DFT results

compound, symmetry, functional, remark, result
K2MnCl2F2, "I4/mmm, tetragonal", r2SCAN+U, -, mean spins with what they induce (Mn) 5 μB
Ag4MnCl6F, "F-43m, cubic", DFT-r2SCAN, -, mean spins with what they induce (Mn) 3.99 μB
Nb2MnSi3, "P6_3/mmc, hexagonal", DFT-r2SCAN, -, mean spins with what they induce (Mn) 1.1 μB
Ac3FeO6, Cmc21, r2SCAN+U, -, mean spins with what they induce (Fe) 5 μB
NiScTeO6, "P4_2nm, tetragonal", r2SCAN+U, -, mean spins with what they induce (Ni) 1 μB
Ba2CrHfO6, "I4/mmm, tetragonal", r2SCAN+U, -, mean spins with what they induce (Cr) 2 μB
KMoCl6, "Cm, monoclinic", r2SCAN+U+rVV10, -, mean spins with what they induce (Mo) 1 μB
FeSb3(PO4)6, "R3, rhombohedral", r2SCAN+U, -, mean spins with what they induce (Fe) 5 μB
NaSmCoWO6, "P2_1, monoclinic", r2SCAN+U, -, mean spins with what they induce (Co) 3 μB
ZnMnCr4Se8, "F-43m, cubic", DFT-r2SCAN, -, mean spins with what they induce (Mn) 5 μB; mean spins with what they induce (Cr) 3 μB
GdAlO3, Pm-3m, DFT-r2SCAN, -, mean spins with what they induce (Gd) 7 μB
K2TcO4, "C2/m, monoclinic", DFT-r2SCAN, -, mean spins with what they induce (Tc) 1 μB
Cr2VO5, "I4_1/amd, tetragonal", r2SCAN+U, -, mean spins with what they induce (Cr) 3 μB; mean spins with what they induce (V) 1 μB
Y7RuBr12, "R-3, rhombohedral", DFT-r2SCAN, -, mean spins with what they induce (Ru) 0.10 μB
Sr4MnSn3O12, "Im-3m, cubic", r2SCAN+U, -, mean spins with what they induce (Mn) 3 μB
SrMnSbF, "P4/nmm, tetragonal", DFT-r2SCAN, -, mean spins with what they induce (Mn) 4.58 μB
LaMnInS3, "P2_1/m, monoclinic", DFT-r2SCAN, -, mean spins with what they induce (Mn) 4.82 μB
Ca5MnO6, "C2/m, monoclinic", r2SCAN+U, -, mean spins with what they induce (Mn) 5 μB
Eu3Ni4Ga4, "I-43m, cubic", r2SCAN+U, -, mean spins with what they induce (Eu) 7.17 μB
TmFe2O4, C2/m, DFT-r2SCAN, -, mean spins with what they induce (Fe) 4.36 μB
TlMnF6, "P-1, triclinic", r2SCAN+U, -, mean spins with what they induce (Mn) 4 μB
CsTiSnCl6, "C2, monoclinic", r2SCAN+U+rVV10, -, mean spins with what they induce (Ti) 1 μB
CsCaMnCl5, "C2/c, monoclinic", r2SCAN+U+rVV10, -, mean spins with what they induce (Mn) 5 μB
SrCoTeO6, "C2, monoclinic", r2SCAN+U, -, mean spins with what they induce (Co) 1 μB
YbFe(OH)2Cl2, "Cm, monoclinic", DFT-r2SCAN, -, mean spins with what they induce (Fe) 3.99 μB
tantalum disulfide, "P6_3/mmc, hexagonal", DFT-r2SCAN, -, mean spins with what they induce (Ta) 0.68 μB
Pd2PtAu, R-3m, DFT-r2SCAN, -, mean spins with what they induce (Pd) 0.25 μB; mean spins with what they induce (Pt) 0.32 μB
LiPdIrF6, P-31c, DFT-r2SCAN, -, mean spins with what they induce (Pd) 2 μB
BaMnFeF7, "P2_1/c, monoclinic", r2SCAN+U, -, mean spins with what they induce (Mn) 5 μB; mean spins with what they induce (Fe) 5 μB
cubic perovskite potassium manganese fluoride, -, r2SCAN+U, -, mean spins with what they induce (Mn) 5 μB
Na4AgVCl8, "Cmmm, orthorhombic", r2SCAN+U+rVV10, -, mean spins with what they induce (V) 2 μB
Ti2VGe, P4/mmm, DFT-r2SCAN, "With all its spins parallel, the crystal lies 15 meV per spin above this order in r2SCAN, which is far less than in the model. So its spins don't follow the model, and none of these values can be relied on", mean spins with what they induce (V) 1.07 μB